{"compound": "reaction Ta((CH3)3CN)(N(CH3)2)(NH2)* → Ta((CH3)3CN)(N(CH3)2)* + NH2* on N-terminated ε-TaN(10-11)", "method": "optB88-vdW//rev-vdW-DF2", "remark": "this method puts whole depositions too far uphill", "reaction energy relative to isolated adsorbed species, without coadsorbate interactions [eV]": -0.27}
{"compound": "the reaction SiH3SiHSiH3* → SiH3SiH* + SiH3* on Ni/Si-terminated NiSi(111)", "method": "RPBE//rev-vdW-DF2", "remark": "not checked against measurements", "reaction energy relative to isolated adsorbed species, without coadsorbate interactions [eV]": -0.53}
{"compound": "the reaction Al(dmap)(CH3)* → Al(dmap)* + CH3* on Al-terminated θ-CuAl2(001)", "system": "dmap: 1-dimethylamino-2-propoxide", "method": "r²SCAN+rVV10//rev-vdW-DF2", "remark": "this method puts whole depositions too far uphill", "reaction energy relative to isolated adsorbed species, without coadsorbate interactions [eV]": 0.30}
{"compound": "the reaction Al(CH3CH(CH2)CH3)I2* → AlI2* + CH3CH(CH2)CH3* on Al-terminated γ-TiAl(110)", "method": "rev-vdW-DF2", "remark": "this method puts whole depositions too far uphill", "reaction energy relative to isolated adsorbed species, without coadsorbate interactions [eV]": 0.12}
{"compound": "Langmuir–Hinshelwood step BH3* + Cl* → BH2* + HCl* on the (110) surface of Mo precovered with 5.3 Cl per nm²", "system": "in-plane cell area 1.12 nm²", "method": "r²SCAN+rVV10//rev-vdW-DF2", "remark": "not checked against measurements; the layer rearranges into a higher form than its reference, and a lower one may exist; an adsorbed state may be short-lived", "reaction energy relative to isolated adsorbed species, without coadsorbate interactions [eV]": 1.73}
{"compound": "Br atom transfer from adsorbed SiBr2N(CH3)2 to the Si-terminated Mo3Si(110) surface, leaving SiBrN(CH3)2*", "method": "RPBE//rev-vdW-DF2", "remark": "not checked against measurements", "reaction energy relative to isolated adsorbed species, without coadsorbate interactions [eV]": -0.15}
{"compound": "loss of one H atom from adsorbed CH3C(CH2)(CH3)NH2 to the Ni(111) surface, leaving CH3C(CH)(CH3)NH2* and H*", "method": "r²SCAN+rVV10//rev-vdW-DF2", "remark": "not checked against measurements", "reaction energy relative to isolated adsorbed species, without coadsorbate interactions [eV]": -0.21}
{"compound": "the reaction CCCHCCHO* → CCCHCCO* + H* on Cu(111)", "method": "r²SCAN+rVV10//rev-vdW-DF2", "remark": "not checked against measurements", "reaction energy relative to isolated adsorbed species, without coadsorbate interactions [eV]": 0.55}
{"compound": "the reaction SiH2OC(CH3)(CHC(CH3)(O))* → acac* + SiH2* on Si-terminated PtSi(011) (axes b < a < c)", "system": "acac: acetylacetonate", "method": "rev-vdW-DF2", "remark": "not checked against measurements", "reaction energy relative to isolated adsorbed species, without coadsorbate interactions [eV]": 0.47}
{"compound": "decomposition of adsorbed COH to adsorbed OH and adsorbed atomic carbon on the Ru(10-11) surface", "method": "optB88-vdW//rev-vdW-DF2", "remark": "not checked against measurements", "reaction energy relative to isolated adsorbed species, without coadsorbate interactions [eV]": -0.73}
{"compound": "Si(100)-(2×1):F with one F on each dimer atom", "system": "etch step (*Si)SiF3 + F(g) → *Si• + SiF4(g) (F• breaking the last Si-Si back bond; once the site has reacted with 2 F2; Ge in place of one of the site's Si neighbours), surface area of 1.18 nm² per cell", "method": "r²SCAN+rVV10", "remark": "not checked against measurements", "reaction energy from the separated reactants to the separated products [eV]": -4.18}
{"compound": "SiH3SiHSiH3* → SiH3SiH* + SiH3* step on ruthenium/silicon-terminated CsCl-type RuSi(110)", "method": "rev-vdW-DF2", "remark": "not checked against measurements; a bond is so stretched that an adsorbate may be little more than its pieces", "reaction energy relative to isolated adsorbed species, without coadsorbate interactions [eV]": -0.15}